amorphous SiO2 with 4.1 F per nm², etch step (*O)2SiF2 + CF4(g) → (*O)SiF3 + *OCF3 (CF4 breaking the Si-O back bond; once the site has reacted with 1 HF), at the Si that starts bonded to F at 1.56, F at 1.57, O at 1.60 and O at 1.60 Å, whose 1.60 Å bond breaks, 1.45 nm² cell; r2SCAN+rVV10 (remark: one edge is a state of the slab's back; one patch of a glass that a learned potential made; one site of one small amorphous model; the surface is metastable, as it has a lower form); energy of the highest occupied state of the initial slab, referenced to vacuum: -8.84 eV; lowest unoccupied level of the slab relative to the vacuum level before reaction: -2.33 eV
(2×1) Si(100) with one hydrogen atom chemisorbed on each atom of the surface dimers, etch step (*Si)2(*SiH)SiH + H(g) → (*Si)(*SiH)SiH2 + *Si• (H• breaking the Si-Si back bond; biaxially strained by +2%), lateral cell size: 1.23 nm²; r2SCAN+rVV10 (remark: its k-points omit Γ, so the gap may be too wide); energy of the highest occupied state of the initial slab, referenced to vacuum: -5.44 eV; lowest unoccupied level of the slab relative to the vacuum level before reaction: -3.79 eV